Simulation summary

DFT (PBEsol) predicts that orthorhombic Ru2RhAl3 [Cmmm] (keeping the Ru2NiAl3 lattice) (remark: without LO-TO splitting) has a highest-frequency Γ mode without LO–TO splitting of 376 cm^-1.
r2SCAN meta-GGA gives cubic SrLu2Se4 [Fd-3m] an effective mass of electrons of 0.49 mₑ.
HLE16 gives tetragonal Mg2LaNbO6 [I4/m] an orientationally averaged electronic relative permittivity εr,∞ of 4.587, a n_avg (long-wavelength limit, mean over directions) of 2.142 and a signed birefringence (nε − nω) of 0.051.
DFT (PBEsol) gives rhombohedral CsNaLiSb [R3m] a minimum optical phonon frequency ω_min at the Γ point (imaginary modes negative) of 46.46 cm^-1.
HSE06 hybrid DFT predicts that orthorhombic Nb5Ir [Cmmm] has an atomic volume of 17.0 Å³/atom.
DFT (PBEsol) predicts that monoclinic Y2TeSeF2 [C2/m] (+1% (010) biaxial strain, out-of-plane dimension fixed) has a minimum optical phonon frequency ω_min at the Γ point (imaginary modes negative) of 35.05 cm^-1.
HSE06 hybrid DFT predicts that tetragonal MgInBr2Cl [P4/mmm] (uniaxial strain ∥ [110]: +2%) has an atomic volume of 28.4 Å³/atom.
r2SCAN meta-GGA gives tetragonal zinc cyanamide [I-42d] (ε = -1.5% along [110], all other strain components zero) a minimum optical phonon frequency ω_min at the Γ point (imaginary modes negative) of 55.44 cm^-1, an orientationally averaged electronic relative permittivity εr,∞ of 3.489 and a n_avg (long-wavelength limit, mean over directions) of 1.868.
SevenNet-l3i5 (machine-learned potential) gives rhombohedral Y6BiO12 [R-3] a heat of formation of -2.98 eV per atom.
DFT (PBEsol) predicts that zinc-blende beryllium sulphide (uniaxial strain ∥ [110]: -2%) has a minimum optical phonon frequency ω_min at the Γ point (imaginary modes negative) of 577.2 cm^-1, a Tr(κL)/3 at 300 K of 189.8 W/m-K and an average κL at 300 K (isotopically pure) of 211.5 W/m-K.
HSE06 hybrid DFT gives K2Na2OSe [P4mm] (-0.8% biaxial strain in the (100) plane) a theoretical band gap of 2.85 eV.
HSE06+D3(BJ) predicts that triclinic ordered GaI0.5Cl0.5Br2 [P1] has an effective mass of electrons of 0.81 mₑ.
r2SCAN meta-GGA gives rhombohedral Cu3AsSe3S [R3m] a heat of formation of -0.21 eV per atom.
DFT (PBEsol) gives orthorhombic WGe5C6 [C222] (P = 6 GPa) an atomic volume of 11.9 Å³/atom.
r²SCAN+D3(BJ) gives PbBrI [R-3m] a minimum optical phonon frequency ω_min at the Γ point (imaginary modes negative) of 15.88 cm^-1.
HSE06 hybrid DFT predicts that trigonal SrLa2Se3 [P-3m1] has a minimum optical phonon frequency ω_min at the Γ point (imaginary modes negative) of 81.21 cm^-1.
DFT (PBEsol) gives cubic ZrRu3B [Pm-3m] a bulk modulus B of 257 GPa.
r2SCAN meta-GGA predicts that cubic HfPd3 [Pm-3m] has an average Fermi velocity of 3.493 10⁵ m/s.
HSE06 hybrid DFT gives monoclinic ScGe2SbS5 [Cm] a crystal density of 3.682 g/cm^3, an avg. NN distance rNN of 2.436 Å, a lattice parameter a of 12.33 Å, a cell parameter along the b axis of 5.382 Å, a cell length c of 8.761 Å and a β angle of the conventional unit cell of 132.9 degrees.
AM05 gives hexagonal ZrMgSi [P-6m2] (remark: doubtful: it relaxed to a cell whose proportions differ from the given one's by over 8%) a density of electronic states g(E) within roughly 0.2 eV on either side of the Fermi level of 0.363 states/eV per atom and an average Fermi velocity of 6.143 10⁵ m/s.
r2SCAN meta-GGA gives tetragonal Pt5InGa [P4/mmm] a phonon-limited resistivity along the c axis at 300 K of 23.93 μΩ·cm, an electron-phonon coupling constant λ of 0.467 and a conduction-electron mean free path at 300 K of 6.714 nm.
PET-MAD-S 1.6 (machine-learned potential) predicts that tetragonal KGaSe2 [I4/mcm] has a minimum optical phonon frequency ω_min at the Γ point (imaginary modes negative) of 80.44 cm^-1.
r2SCAN meta-GGA gives Ta2Ru3VN6 [P-6m2] a crystal density of 10.74 g/cm^3, an avg. NN distance rNN of 2.073 Å, a lattice parameter a of 2.971 Å, a cell length c of 16.18 Å and an average of the 6 shortest interatomic distances from the Ru site of 2.236 Å.
DFT-LDA predicts that rhombohedral ordered Cd0.6Zn0.4Se0.2Te0.8 [R3m] (remark: doubtful: the gap is so narrow that the bands may be inverted) has an effective mass of electrons of 0.04 mₑ.
DFT (PBEsol) gives triclinic KCdSbI5Br [P1] a heat of formation of -0.89 eV per atom.
r2SCAN meta-GGA gives monoclinic ZnN6 [C2] (uniaxial strain ∥ [100]: +2%) (remark: without LO-TO splitting) a highest-frequency Γ mode without LO–TO splitting of 2233 cm^-1.
DFT-LDA predicts that tetragonal KAuGe2 [P4/mmm] has an atomic volume of 40.0 Å³/atom.
r2SCAN meta-GGA predicts that tetragonal beryllia [P42/mnm] has a median ħω of optical transitions of 15.16 eV.
MACE-MPA-0 (machine-learned potential) predicts that rhombohedral KNbSe3 [R-3] (remark: doubtful) has a GH of 6.38 GPa, a polycrystalline Young's modulus (Hill) of 17.30 GPa, a Poisson's ratio νH in the Hill approximation of 0.355, a speed of sound (longitudinal, polycrystalline) of 2.707 km/s, a transverse sound velocity vt of the polycrystalline aggregate of 1.283 km/s and an elastic Debye temperature θD of 135.9 K.
DFT (PBEsol) gives fcc iridium (ε = -2.25% along [111], all other strain components zero) a basal-plane ρλ of 3.593 10⁻¹⁶ Ω m², a ρλ along the c-axis of 3.793 10⁻¹⁶ Ω m², an E(ε) − E(0) of 17.56 meV per atom and a uniaxial normal stress (compression negative) of -18.57 GPa.
HSE06+D3(BJ) predicts that trigonal ordered In0.375Ga0.625Se0.625S0.375 [P3m1] (remark: without LO-TO splitting) has a highest-frequency Γ mode without LO–TO splitting of 331 cm^-1.
DFT (PBEsol) predicts that tetragonal RuAsO4 [I41md] has a density of electronic states g(E) within roughly 0.4 eV on either side of the Fermi level of 0.394 states/eV per atom, a GH of 106.3 GPa, a polycrystalline Young's modulus (Hill) of 271.9 GPa, a stiffness matrix element C11 of 421.0 GPa, a stiffness matrix element C12 of 42.01 GPa and a stiffness matrix element C13 of 111.4 GPa.